First-principles data

formula	symmetry	case	method	remark	result
D024 HfPt$_3$	P6$_3$/mmc	crystal structure from r2SCAN	HSE06 + Boltzmann transport with a constant mean free path	the same calculation in r2SCAN missed its lab check	apparent carrier density 1/(e·abs(⟨R$_H$⟩)) at 295 K 0.813 ×10²² cm⁻³; Hall mobility at 295 K normalized to a 1 nm mean free path 1.04 cm² V⁻¹ s⁻¹
beta-trisilicon tetranitride	-	($\mathrm{C_{Si}}$ + $\mathrm{H_{i}}$) complex, charge -3, C1 symmetry, local vibrational mode: the highest of 3 found about its light atoms, mainly a stretch of C-H	RPBE at r²SCAN's lattice	further local modes may be missing	mode frequency (harmonic) 3190 cm^-1
amorphous Al$_2$O$_3$ surface at a coverage of 7.2 OH per nm²	-	N atom (in C6H19AlN3; bonded to H, 2 C and Al; donating an H bond to O) of reacted Al(NMe2)3 (turned into C6H19AlN3 (with H from the slab, on Al and O)), coverage = 0.90/nm2	PBEsol ΔSCF on r²SCAN+rVV10 geometries	not checked against measurements; one small patch, and a learned potential made the glass; the surface is metastable, as it has a lower form; other products may be lower	N 1s binding energy shift relative to N bonded to 2 C and Al in gas-phase Al(NMe2)3 2.36 eV
amorphous GaZnO_x (Ga/Zn = 2/1)	-	Zn atom (bonded to 4 O; 2.60 Å from the defect) at interstitial H (charge -1; as a hydroxyl; nearest metals Zn at 2.6 Å, Zn at 2.6 Å, Zn at 2.6 Å, Zn at 2.7 Å and Zn at 2.7 Å)	r²SCAN	such values missed their lab check; a learned potential made the glass; metals trap two of the electrons, and in HSE06 such forms are almost never as stable as charge +1; includes a lasting rearrangement of the glass	C_Q (e²qQ/h) of ⁶⁷Zn -35.4 MHz; electric-field-gradient (EFG) asymmetry η 0.39
clean amorphous InGaZnO$_4$	-	N atom (in C8H24N4Ta; bonded to 2 C and Ta; N-C 1.45 Å, N-Ta 2.05 Å) of the adsorbed product of the step Ta(NMe2)5 → Ta(NMe2)4* + NMe2*, coverage = 0.86/nm2	HSE06 ΔSCF on r²SCAN+rVV10 geometries	not checked against measurements; one small patch, and a learned potential made the glass; the product may have lower forms	core-level N 1s binding-energy shift (relative to N bonded to 2 C and Ta in gaseous Ta(NMe2)5, the mean over its unlike such atoms) 0.77 eV
Ni	Fm-3m	Ru on Ni's site at the 1/2⟨110⟩ edge dislocation, Burgers vector 1/2⟨110⟩, line along ⟨112⟩, glide plane (111), one defect per 8.7 Å of line	RPBE	the same calculation in r2SCAN missed its lab check	E$_b$ to the dislocation, positive if attractive 0.19 eV
gas-phase reaction Ge(OMe)2 → GeH(OMe) + HCHO	-	-	CCSD(T)//PBE0-D3(BJ)	not checked against measurements	ΔH(298 K) of reaction 189.0 kJ mol⁻¹
amorphous SiO$_2$ with a methylated surface, used as a model of SiOCH, having 2.8 Si-CH$_3$ and 1.4 OH per square nanometer	-	tricarbonyl(trimethylenemethane)ruthenium adsorbed on a full inhibitor layer of butanoic acid (bound by nPrCOOH + OH* → C4H7O2* + H2O; 0.7 per nm²), 1.45 nm² supercell	rev-vdW-DF2//r²SCAN+rVV10	not checked against measurements; one patch of a glass that a learned potential made; the slab may have a lower form	non-dissociative adsorption energy (negative if bound) -0.48 eV